Computed values

We ran rev-vdW-DF2 on N2(ads) on NH-precovered Ru(10-15) with a NH areal density of 8.9 × 10^14 cm⁻² (periodic surface cell of 1.35 square nanometres) and found that its shortest bond from adsorbate N to surface Ru is 1.97 Å and its N-N bond length within the adsorbate is 1.13 Å.